GeO6Se2 (space group P21/c) was studied in r²SCAN, where its ε∞ equals 3.33, its lowest optical phonon frequency at Γ equals 79 cm⁻¹ and its frequency of the highest optical mode at the Γ point (LO–TO splitting included) equals 856 cm⁻¹.

NaN3 (sodium azide) (space group P-6m2) was studied in r²SCAN, where its ε∞ equals 2.29, its lowest optic-mode frequency ω_opt,min equals 89 cm⁻¹, its frequency of the highest optical mode at the Γ point (LO–TO splitting included) equals 2275 cm⁻¹ and its 1/ε∞ − 1/ε_0 equals 0.242. As measured, NaN3 (R-3m) has an electronic permittivity of 2.2.

Within r²SCAN, KPb3SbTe5 (space group R3m) is found to have an ε∞ of 16.64.

Within r²SCAN, BaCsF6Lu (space group R3) is found to have an ε∞ of 2.03, a lowest optical phonon frequency at Γ of 3 cm⁻¹ and a frequency of the highest optical mode at the Γ point (LO–TO splitting included) of 515 cm⁻¹.

Within r²SCAN, SrO (space group P-6m2) is found to have an ε∞ of 3.63, a lowest optical phonon frequency at Γ of 212 cm⁻¹, a frequency of the highest optical mode at the Γ point (LO–TO splitting included) of 489 cm⁻¹ and an average frequency ω_avg of the polar lattice vibrations of 230 cm⁻¹. In experiments on SrO (rocksalt, Fm-3m), the electronic permittivity is 3.46.

delafossite CuLaO2 was studied in r²SCAN, where its ε∞ equals 4.57, its lowest optic-mode frequency ω_opt,min equals 115 cm⁻¹ and its frequency of the highest optical mode at the Γ point (LO–TO splitting included) equals 700 cm⁻¹.

Within r²SCAN, Ga2N4Sr3 (space group Pnna) is found to have an ε∞ of 5.54, a lowest optical phonon frequency at Γ of 35 cm⁻¹, a frequency of the highest optical mode at the Γ point (LO–TO splitting included) of 647 cm⁻¹ and an average frequency ω_avg of the polar lattice vibrations of 68 cm⁻¹.

BaSrTi2N4 (space group P4mm) was studied in r²SCAN, where its ε∞ equals 7.46, its lowest optical phonon frequency at Γ equals 95 cm⁻¹, its frequency of the highest optical mode at the Γ point (LO–TO splitting included) equals 836 cm⁻¹ and its average frequency ω_avg of the polar lattice vibrations equals 169 cm⁻¹.

Within r²SCAN, jadeite (NaAlSi2O6) (space group C2/c) is found to have an ε∞ of 2.73, a lowest optic-mode frequency ω_opt,min of 129 cm⁻¹, a frequency of the highest optical mode at the Γ point (LO–TO splitting included) of 1185 cm⁻¹ and a Reststrahlen band width (Re ε < 0) within 770–1250 cm⁻¹ of 39 cm⁻¹.

Within r²SCAN, BaF6Mg2 (space group P4/mmm) is found to have an ε∞ of 2.05, a lowest optical phonon frequency at Γ of 120 cm⁻¹ and a frequency of the highest optical mode at the Γ point (LO–TO splitting included) of 700 cm⁻¹.

Within r²SCAN, Cd(SCN)2 (cadmium dithiocyanate) (space group C2/m) is found to have an ε∞ of 3.43.

Within r²SCAN, ordered MoSe1.5S0.5 (space group P-6m2) is found to have an ε∞ of 10.95.

AsCs2NaO4 (space group P21/m) was studied in r²SCAN, where its ε∞ equals 2.75, its lowest optical phonon frequency at Γ equals 41 cm⁻¹, its frequency of the highest optical mode at the Γ point (LO–TO splitting included) equals 836 cm⁻¹ and its average frequency ω_avg of the polar lattice vibrations equals 97 cm⁻¹.

Within r²SCAN, YAgS2 (space group I41md) is found to have an ε∞ of 6.84, a lowest optic-mode frequency ω_opt,min of 5 cm⁻¹, a frequency of the highest optical mode at the Γ point (LO–TO splitting included) of 345 cm⁻¹ and a ν(Ag) for oscillation in unison with its own images of 48 cm⁻¹.

Within r²SCAN, CoH6NaRa (space group F-43m) is found to have an ε∞ of 3.45, a lowest optical phonon frequency at Γ of 96 cm⁻¹ and a frequency of the highest optical mode at the Γ point (LO–TO splitting included) of 1788 cm⁻¹.

Within r²SCAN, GeLu2Te4 (space group Fd-3m) is found to have an ε∞ of 12.59.

Cl6GeMgRb2 (space group R-3) was studied in r²SCAN, where its ε∞ equals 3.25.

AlCsGeSe4 (space group I-4) was studied in r²SCAN, where its ε∞ equals 4.42.

BeHfSe3 (space group Cmc21) was studied in r²SCAN, where its ε∞ equals 7.99.

Ba2O6PdZr (space group Fm-3m) was studied in r²SCAN, where its ε∞ equals 6.43, its lowest optic-mode frequency ω_opt,min equals 120 cm⁻¹, its frequency of the highest optical mode at the Γ point (LO–TO splitting included) equals 749 cm⁻¹, its maximum principal refractive index n_max equals 2.54 and its largest principal Born effective charge of Zr equals 7.61 e.

Within r²SCAN, C2Na2Pt (space group P-3m1) is found to have an ε∞ of 9.45.

Y3BiO6 (space group Ia-3) was studied in r²SCAN, where its ε∞ equals 4.36, its lowest optical phonon frequency at Γ equals 51 cm⁻¹, its frequency of the highest optical mode at the Γ point (LO–TO splitting included) equals 594 cm⁻¹ and its average frequency ω_avg of the polar lattice vibrations equals 147 cm⁻¹.

Within r²SCAN, ClGaTe (space group Cmc21) is found to have an ε∞ of 5.57.

NaBiTi2O6 (space group Pmc21) was studied in r²SCAN, where its ε∞ equals 6.04, its lowest optic-mode frequency ω_opt,min equals 44 cm⁻¹, its frequency of the highest optical mode at the Γ point (LO–TO splitting included) equals 888 cm⁻¹, its maximum principal refractive index n_max equals 2.52 and its largest principal Born effective charge of Ti equals 6.63 e.

NbO2(ClO2) (space group P21) was studied in r²SCAN, where its ε∞ equals 4.14.

Within r²SCAN, GeLa2MgO6 (space group R-3) is found to have an ε∞ of 4.38, a lowest optical phonon frequency at Γ of 43 cm⁻¹, a frequency of the highest optical mode at the Γ point (LO–TO splitting included) of 725 cm⁻¹ and an average frequency ω_avg of the polar lattice vibrations of 165 cm⁻¹.

BaPTe3 (space group P21/c) was studied in r²SCAN, where its ε∞ equals 8.36.

Within r²SCAN, tetragonal Br5CsPb2 is found to have an ε∞ of 4.44.

rhombohedral PbZrO3 (space group R3m) was studied in r²SCAN, where its ε∞ equals 5.39, its lowest optical phonon frequency at Γ equals 90 cm⁻¹, its frequency of the highest optical mode at the Γ point (LO–TO splitting included) equals 676 cm⁻¹ and its average frequency ω_avg of the polar lattice vibrations equals 119 cm⁻¹. In experiments on PbZrO3 (Pbam), the electronic permittivity is 4.8.

AsCa2LuO6 (space group R-3) was studied in r²SCAN, where its ε∞ equals 3.86, its lowest optical phonon frequency at Γ equals 107 cm⁻¹, its frequency of the highest optical mode at the Γ point (LO–TO splitting included) equals 780 cm⁻¹ and its average frequency ω_avg of the polar lattice vibrations equals 158 cm⁻¹.

Within GGA-PBEsol, Ca3WO6 (tricalcium tungstate) (space group R3) is found to have an ε∞ of 4.22, a lowest optical phonon frequency at Γ of 155 cm⁻¹, a frequency of the highest optical mode at the Γ point (LO–TO splitting included) of 792 cm⁻¹ and an average frequency ω_avg of the polar lattice vibrations of 265 cm⁻¹.

Na4GeO4 (sodium orthogermanate) (space group P-1) was studied in r²SCAN, where its ε∞ equals 2.56, its lowest optic-mode frequency ω_opt,min equals 94 cm⁻¹, its frequency of the highest optical mode at the Γ point (LO–TO splitting included) equals 788 cm⁻¹ and its 1/ε∞ − 1/ε_0 equals 0.232.